ordered Ge0.75Si0.25 (P-4m2)
functional: PBE
formation enthalpy: 0.02 eV/atom

CoZnO2 (P3m1), -3% biaxial strain in the (0001) plane, other dimensions held
functional: LDA
remark: not the ground state; doubtful: the average over energy may be far from the value at the Fermi level itself, and can even change the other way
N(E) within ~0.2 eV of E_F: 0.510 states/eV per atom

AgCuCl2 (R3m)
functional: PET-OMAD-S (machine-learned potential)
C44: 5.71 GPa

K3Cu3As2 (R-3m), +3% biaxial strain in the (0001) plane
functional: LDA
theoretical minimum direct band gap: 1.240 eV

B2 TiRu
functional: PBEsol
compression modulus: 234 GPa

InHF2 (P4/mmm), +3% biaxial strain in the (001) plane
functional: GW (G0W0 from PBE)
theoretical minimum direct band gap: 3.994 eV

IrCo2Ni (P4/mmm), at 12 GPa
functional: WC
N(E) within ~0.2 eV of E_F: 1.509 states/eV per atom
average Fermi velocity: 2.652 10⁵ m/s
spin polarisation in the vicinity of the Fermi level: -29.27 %
maximum local spin moment: 1.380 Bohr magnetons

B33 HfNi
functional: PBEsol
N(E) within ~0.2 eV of E_F: 0.620 states/eV per atom
average Fermi velocity: 3.475 10⁵ m/s

Ga5Al3N8 (P1)
functional: PET-MAD-S 1.6 (machine-learned potential)
ΔE relative to the Cm ordered structure (50% unlike pairs): -1.081 meV/atom

VNbC2 (P4/mmm), on the lattice of ZrNbC2
functional: PBE
compression modulus: 137 GPa

Mn3PO7 (R3m)
functional: PBEsol
N(E) within ~0.4 eV of E_F: 0.328 states/eV per atom
spin polarisation in the vicinity of the Fermi level: 93.25 %
maximum local spin moment: 3.116 Bohr magnetons

W2C (Pbcn)
functional: PW91
mean atomic volume: 12.7 Å^3/atom

TaBiV2O10 (Pm)
functional: PBEsol
remark: doubtful: it includes the strain energy of another functional's geometry
formation enthalpy: -1.98 eV/atom

In3Pb (Cmmm)
functional: PBEsol
aggregate shear-wave velocity V_S: 0.866 km s⁻¹
elastic Debye temperature θ_D: 97.94 K

ordered In0.4Ga0.2Al0.4Sb (Imm2), +3% shear strain between [010] and [100]
functional: PBE
mean NN distance: 2.725 Å
shortest In–neighbor distance in the first coordination shell: 2.833 Å
largest In–ligand distance in the first coordination shell: 2.864 Å

CaHgBr3 (R3c)
functional: PET-MAD-S 1.6 (machine-learned potential)
compression modulus: 28 GPa